Computed values

ZB InP, nitrogen-for-phosphorus substitution neighboring a phosphorus vacancy, charge 0, spin 1/2, about C1 symmetry, nucleus: In with 1 N at 2.23 Å and 3 P at 2.58 to 2.59 Å, 3.72 Å from the atom with the most spin by r²SCAN on HSE06 geometries (remark: this charge is never the stable one; the isotropic part lacks core polarization; in a test radical the isotropic part was over 25% off the all-electron value) → indium-115 isotropic HFC constant 193 MHz, ¹¹⁵In anisotropic HF coupling A_aniso (A∥ = A_iso + 2A_aniso) 8.42 MHz
ZnGaInO4 [No. 10], lithium-for-zinc substitution neighboring a magnesium-for-zinc substitution, Ga and Zn ordered in rows, charge +1, spin 1, about Cs symmetry, nucleus: In with 6 O at 2.15 to 2.26 Å, 3.1 Å from the atom with the most spin, mean of 2 alike by PBEsol on HSE06 geometries (remark: the isotropic part lacks core polarization) → indium-115 isotropic HFC constant -21.9 MHz, ¹¹⁵In anisotropic HF coupling A_aniso (A∥ = A_iso + 2A_aniso) -0.43 MHz
monoclinic HfO2 [P21/c], In on Hf's site next to Y on Hf's site, charge -1, spin 1/2, about C1 symmetry, nucleus: In with 7 O at 2.08 to 2.50 Å, part of the defect, 2.5 Å from the atom with the most spin by DD-PBE0 on HSE06 geometries (remark: this charge is never the stable one; the isotropic part lacks core polarization) → indium-115 isotropic HFC constant -115 MHz, ¹¹⁵In anisotropic HF coupling A_aniso (A∥ = A_iso + 2A_aniso) 2.01 MHz
bixbyite In2O3 [No. 206], gallium-for-indium substitution neighboring a gallium-for-indium substitution, charge +1, spin 1/2, on the In site with 6 O at a mean 2.18 Å and the In site with 6 O at a mean 2.19 Å, about C1 symmetry, nucleus: In with 6 O at 2.12 to 2.31 Å, 2.31 Å from the atom with the most spin by HSE06 (remark: the isotropic part lacks core polarization) → indium-115 isotropic HFC constant -47.5 MHz, ¹¹⁵In anisotropic HF coupling A_aniso (A∥ = A_iso + 2A_aniso) -2.21 MHz
diamond cubic Si [Fd-3m], Au on Si's site next to In on Si's site, charge 0, spin 1, about C3v symmetry, nucleus: In with 3 Si at 2.54 Å and 1 Au at 2.75 Å, part of the defect, 2.75 Å from the atom with the most spin by DD-PBE0 on HSE06 geometries (remark: the ground state is unsure; the isotropic part lacks core polarization) → indium-115 isotropic HFC constant -50.6 MHz, ¹¹⁵In anisotropic HF coupling A_aniso (A∥ = A_iso + 2A_aniso) -4.50 MHz